DFT results

amorphous Al2O3 with 7.2 OH per nm², N atom (in NH; bonded to H, and to O of the surface; accepting an H bond from O) of reacted atomic N (turned into NH (with H from the slab, on O)), coverage 0.90 per nm² by r2SCAN on r2SCAN+rVV10 geometries (remark: one small patch, and a learned potential made the glass; the surface is metastable, as it has a lower form; other products may be lower; less sure, as electrons probably drifted into a level that the hole pulls down) → Bader charge of N (with the core hole, counting its charge) -0.49 e, local spin moment of N (with the core hole) 0.25 μB, adsorbate's gain of Bader electrons with the core hole (which overstates the charge transfer) 0.83
pristine molybdenum (110) substrate, N atom (bonded to 2 C and Zr) of intact adsorbed Zr(NEtMe)4, coverage 0.65 × 10¹⁴ cm⁻² by r2SCAN on r2SCAN+rVV10 geometries → Bader charge of N (ground state) -1.29 e
bare (010) face of beta-Ga2O3, N atom (in C6H16NSi; bonded to 2 C and Si, and to Ga of the surface) of reacted SiH3(NiPr2) (split into C6H16NSi (on Ga and O) and H (on Ga)), coverage 0.73 × 10¹⁴ cm⁻² by r2SCAN on r2SCAN+rVV10 geometries (remark: the surface is metastable, as it has a lower form; other products may be lower) → Bader charge of N (ground state) -1.31 e, Bader charge of N (with the core hole, counting its charge) -1.23 e, adsorbate's gain of Bader electrons with the core hole (which overstates the charge transfer) 0.32
pristine iridium (111) substrate, N atom (bonded to 2 C and W, and to Ir of the surface; one of 2 alike) of intact adsorbed W(NtBu)2(NMe2)2, coverage 0.63 × 10¹⁴ cm⁻² by r2SCAN on r2SCAN+rVV10 geometries → Bader charge of N (ground state) -1.13 e, Bader charge of N (with the core hole, counting its charge) -1.14 e, adsorbate's gain of Bader electrons with the core hole (which overstates the charge transfer) 0.68
hydroxylated hexagonal La2O3(0001), with 10.0 OH per nm², N atom (in C4H13HfN2O; bonded to 2 C and Hf; accepting an H bond from O; one of 2 alike) of the adsorbed product of the step O-Hf(NMe2)3* + H2O → O-Hf(NMe2)2(OH)* + HNMe2 (earlier: Hf(NMe2)4 binds at O-H and loses NMe2 as HNMe2), coverage 0.83 per nm² by r2SCAN on r2SCAN+rVV10 geometries (remark: one of several forms of this termination; the surface is metastable, as it has a lower form; the product may have lower forms; a little less sure, as it converged slowly) → Bader charge of N (with the core hole, counting its charge) -1.21 e, adsorbate's gain of Bader electrons with the core hole (which overstates the charge transfer) 0.17
bare (10-10) face of beta-Si3N4, surface N atom (bonded to 3 Si; 2.0 Å below the adsorbate-free surface's top heavy atom; one of 2 alike) beside intact adsorbed acetic acid, coverage 0.76 × 10¹⁴ cm⁻² by r2SCAN on r2SCAN+rVV10 geometries (remark: at best metastable, as a reacted form is lower; a bond of the surface opens) → Bader charge of N (ground state) -2.31 e, Bader charge of N (with the core hole, counting its charge) -1.74 e, range of the initial-state N 1s shifts over the like atoms (highest less lowest) 0.12 eV
TiN(111) with a complete NH monolayer at the would-be N positions, surface N atom (bonded to H and 3 Ti, and to Si of the adsorbate; donating an H bond to I; 0.2 Å above the adsorbate-free surface's top heavy atom; one of 2 alike) beside reacted SiH2I2 (split into SiH2 (on N) and 2 × I (with no bond to the surface)), coverage 1.08 × 10¹⁴ cm⁻² by r2SCAN on r2SCAN+rVV10 geometries (remark: an idealized termination; other products may be lower) → Bader charge of N (ground state) -1.83 e, Bader charge of N (with the core hole, counting its charge) -1.54 e
bare Cu(111), N atom (bonded to 2 C and Zr; N-C 1.45 Å, N-Zr 2.08 Å) of intact adsorbed Zr(NMe2)4, coverage 0.67 per nm² by r2SCAN on r2SCAN+rVV10 geometries (remark: the hole is probably overscreened in this small cell; a charge-transfer final state, so the main line may lie higher) → Bader charge of N (with the core hole, counting its charge) -1.19 e, adsorbate's gain of Bader electrons with the core hole (which overstates the charge transfer) 0.54
AlN, nearest-neighbor Zr(Al)–Be(Al) pair, charge 0, atom: N with 1 Be at 1.84 Å, 2 Al at 1.87 Å and 1 Zr at 2.01 Å, 1.8 Å from the defect by r²SCAN → Bader charge of N (ground state) -2.15 e, change in the Bader charge of N (from the perfect crystal) 0.25 e
hydroxylated monoclinic HfO2(-111), with 2.3 terminal OH, 2.3 bridging OH and 2.3 H2O per nm², N atom (bonded to 2 C, and to Hf of the surface) of intact adsorbed pyridine, coverage 0.76 per nm² by r2SCAN on r2SCAN+rVV10 geometries → Bader charge of N (ground state) -1.35 e, Bader charge of N (with the core hole, counting its charge) -1.21 e, adsorbate's gain of Bader electrons with the core hole (which overstates the charge transfer) 0.15
hydroxylated cubic bixbyite In2O3(111) (3.4 bridging OH/nm²), N atom (in C9H17N2Zr; bonded to 2 C and Zr, and to In of the surface) of the adsorbed product of the step O-H* + ZrCp(NMe2)3 → O-Zr(C5H5)(NMe2)2* + HNMe2, coverage 0.56 × 10¹⁴ cm⁻² by r2SCAN on r2SCAN+rVV10 geometries (remark: the product may have lower forms) → Bader charge of N (ground state) -1.27 e, Bader charge of N (with the core hole, counting its charge) -1.20 e, adsorbate's gain of Bader electrons with the core hole (which overstates the charge transfer) 0.25
amorphous Ta2O5 surface at a coverage of 4.7 OH per nm², N atom (in C9H24N3Zr; bonded to 2 C and Zr; N-C 1.45 to 1.46 Å, N-Zr 2.07 Å) of the adsorbed product of the step O-H* + Zr(NEtMe)4 → O-Zr(NEtMe)3* + HNEtMe, coverage 0.79 × 10¹⁴ cm⁻² by r2SCAN on r2SCAN+rVV10 geometries (remark: one small patch, and a learned potential made the glass; the surface is metastable, as it has a lower form; the product may have lower forms) → Bader charge of N (ground state) -1.29 e, Bader charge of N (with the core hole, counting its charge) -1.20 e, adsorbate's gain of Bader electrons with the core hole (which overstates the charge transfer) 0.13